Calculated properties

| crystal | symmetry | system | theory | remark | result |
|---|---|---|---|---|---|
| Hf4CN3 | Cmmm | Zr substituting for Hf (next to 2 C and 4 N), 6.25% Zr | rev-vdW-DF2 | - | density of states within about 0.4 eV of the Fermi energy 0.264 states/eV per atom |
| InSc3N4 | Pmm2 | Mn substituting for Sc (site 3 of 3), under +2% of biaxial strain in the (001) plane ({10-10} on the underlying hexagonal axes), 1 in 12 | PBE0 | - | calculated width of the largest electronic gap close to E_F 2.318 eV; calculated E_gap (HOMO-LUMO) 2.318 eV; total spin moment per cell 4 μB; maximum local spin moment 3.496 μB |
| Pt₂GeSi | P2₁/m, no. 11 | - | RPBE | doubtful: it includes the strain energy of another functional's geometry | enthalpy of formation -0.50 eV/atom |
| HfVO4 | P21 | - | PBE0 | - | calculated E_gap (HOMO-LUMO) 2.997 eV; maximum local spin moment 0.821 μB |
| Ta₂W₂Mo₂As₅P | Cm, no. 8 | - | SevenNet-l3i5 (machine-learned potential) | - | enthalpy of formation -0.30 eV/atom |
| CoNiCu(100) surface | Imm2, no. 44 | film 4.9 angstroms in thickness | PBEsol | - | density of states within about 0.2 eV of the Fermi energy 1.330 states/eV per atom; spin polarisation in the vicinity of the Fermi level -77.67 %; maximum local spin moment 1.850 μB |
| Th2N2Se | I4/mmm | Br substituting for Se, 1 in 5 | PBEsol | - | lattice parameter a 3.990 Å; cell parameter along the c axis 12.52 Å; ⟨d_NN⟩ (dopant site, 22-fold coordination) 3.705 Å; relative variation of the volume per atom 0.557 % |
| AlVC₂ | P6₃mc, no. 186 | - | LDA | - | conduction-band effective mass 0.65 m0 |